crystal, space group, system, functional, remark, result, expt.
β-Cr2N, No. 162, "(10-10) surface plane, 12.3 Å thick film", r²SCAN, -, work function 4.31 eV, "Cr2N (P-31m): work function = 3.45 eV (film, 298 K, ion-plasma coating on steel, glow-discharge cleaned, contact potential difference)"
cesium calcium indium bromide CsCaInBr6, No. 149, "(11-20) surface plane, 3.6 Å thick film", r2SCAN+D4, -, ionization energy 6.66 eV, -
HfP2O6Cl2, No. 164, -, evGW0@PBEsol, -, calculated band gap 7.98 eV, -
diamond cubic Si, No. 227, "(311) surface plane, 13.1 Å film with H-terminated surfaces", GGA-PBEsol, -, ionization energy 4.82 eV, -
Ca-Mg-Au-Al compound CaMgAuAl, No. 12, -, r2SCAN+rVV10, doubtful: it includes the strain energy of another functional's geometry, formation energy -0.56 eV/atom, -
Hf2Mo4CN5, No. 5, "neutral molybdenum on the hafnium site (MoHf), pure-element reservoirs, 36-atom supercell", PET-MAD-S 1.6 (machine-learned potential), -, formation energy 2.08 eV, -
ruthenium bismuth oxide RuBiO4, No. 63, -, GGA-PBEsol, doubtful, volume 12.9 Å³/atom, -
Ti2Pt2Cu2InAl, P-4m2, "Hf substituting for Ti (14-fold site), 1 in 8", GGA-PBEsol, -, density of states within about 0.4 eV of the Fermi level 0.428 states/eV per atom, -
MnP-type VS, -, "(010) surface plane, 6.3 Å thick film", GGA-PBEsol, -, density of states within about 0.2 eV of the Fermi level 0.991 states/eV per atom, -
alpha-GeTe, No. 160, "germanium-site chromium (CrGe), 12.5% Cr-doped", r2SCAN+rVV10, -, net spin moment of the cell 4 μB; largest spin moment on one atom 3.949 μB, -
francium scandium selenide FrScSe2, No. 194, "francium-site cesium (CsFr), 1 in every 8 substituted", r2SCAN+rVV10, -, calculated widest gap near the Fermi level 1.667 eV; calculated gap between filled and empty levels 1.667 eV, -
CdZn2S2Se, No. 186, "(10-10) surface plane, 3.4 Å thick film", HSE, -, calculated smallest direct gap 3.235 eV, -
NaCaTlSn, F-43m, -, HSE, -, calculated band gap 0.36 eV, -
calcium platinum aluminum silicide CaPt2AlSi, No. 129, "(100) surface plane, 8.3 Å thick film", optB88-vdW, -, work function 4.06 eV, -
Cs2HfCl4Br2, C2/m, "(100) surface, 12.7 Å film", HSE, -, calculated band gap 5.06 eV, -
Co-Cu-Al compound Co2CuAl2, No. 139, -, MACE-MPA-0 (machine-learned potential), doubtful: it relaxed to a cell whose proportions differ from the given one's by over 8%, volume 12.1 Å³/atom, -
Sc-Au compound ScAu, -, "(110) slab, ~14 Å thick, outermost Sc replaced by Ti", HSE, -, net magnetic moment 0.35 μB/atom, -
Ti-Ni-Cu compound TiNi4Cu3, No. 139, "(100) surface plane, 5.5 Å thick film", HSE, -, density of states within about 0.2 eV of the Fermi level 0.344 states/eV per atom, -
Sc-Rh compound Sc3Rh, No. 62, "(001) surface plane, 9.0 Å thick film", r²SCAN, -, density of states within about 0.2 eV of the Fermi level 0.973 states/eV per atom, -
L12 TaIr3, No. 221, "tantalum-site tungsten (WTa), 1 in every 8 substituted", LDA, doubtful: it includes the strain energy of another functional's geometry, substitution energy 1.52 eV, -
ytterbium ruthenium germanide YbRu2Ge2, No. 139, "neutral germanium on the ruthenium site (GeRu), pure-element reservoirs, 25-atom supercell", GGA-PBEsol, -, formation energy 1.18 eV, -
Sc-Ir-Ga compound Sc3IrGa5, No. 157, "neutral missing gallium atom (VGa) (9-fold site), 27-atom supercell", GGA-PBEsol, -, density of states within about 0.4 eV of the Fermi level 0.441 states/eV per atom, -
Au-In-Bi compound Au2In2Bi, No. 36, "(100) surface plane, 6.4 Å thick film", GGA-PBEsol, doubtful, density of states within about 0.2 eV of the Fermi level 0.275 states/eV per atom, -
ordered Hf0.4Zr0.4Ti0.2N, No. 107, -, GGA-PBEsol, -, density of states within about 0.2 eV of the Fermi level 0.354 states/eV per atom; shear modulus (Hill average) 164.7 GPa; Young's modulus (Hill average) 412.0 GPa; elastic constant C11 485.7 GPa; elastic constant C12 234.3 GPa; elastic constant C13 118.7 GPa, -